Calculated properties

PBE predicts that rhombohedral LaYAl2O6 in R32 has a formation energy of -3.4 eV per atom.
PBEsol predicts that monoclinic ordered AlP0.25As0.25Sb0.5 in Cm has a volume of 25 Å³ per atom.
HSE03 predicts that an atomically thin sheet of ordered InSe0.5S0.5 (+2% biaxial strain in its plane) has a theoretical band gap of 1.8 eV.
PBEsol gives rhombohedral Ga4Al3As7 in R3m (R3m order with 14% unlike pairs) an electron effective mass of 0.06 electron masses.
r2SCAN gives trigonal Ti2VSnSe8 in P-3m1 (-3.6% biaxial strain in the (0001) plane) a magnetic moment of 0.1 μB per atom.
PBE gives Cr3Si in Pm-3n (-1.2% biaxial strain in the (111) plane) a density of states within about 0.2 eV of the Fermi level of 0.703 states/eV per atom, an energy relative to the unstrained cell of 5.742 meV/atom and a mean in-plane stress, positive in tension of -6.120 GPa.
MACE-MPA-0 (machine-learned potential) gives monoclinic ordered YTa0.5Nb0.5O4 in C2 (+1.2% uniaxial strain along [100]) an energy relative to the unstrained cell of 0.822 meV/atom and a uniaxial stress, positive in tension of 1.659 GPa.
PBE gives GaAlSe3 in C2/m a shortest distance from Al to its first shell of neighbours of 2.539 Å and a longest distance from Al to its first shell of neighbours of 2.646 Å.
SevenNet-0 (machine-learned potential) gives HgSbSe2 in P3m1 a volume of 33 Å³ per atom.
PBE+D3(BJ) predicts that monoclinic MgSn3O4 in Cm (+2.4% uniaxial strain along [001]) (remark: doubtful) has a lattice constant a of 5.176 Å.
PBE predicts that FeCoSi4 in R-3m (+2.4% biaxial strain in the (0001) plane, other dimensions held) (remark: doubtful) has an energy relative to the unstrained cell of 17.57 meV/atom.
PBEsol gives Al7GaN4P4 in Pm (at 2 GPa) a lattice constant a of 5.968 Å, a lattice constant b of 3.449 Å, a lattice constant c of 11.41 Å, a density of 3.100 g/cm³, a mean distance to the nearest neighbour of 2.040 Å and a shortest distance from P to its first shell of neighbours of 2.221 Å.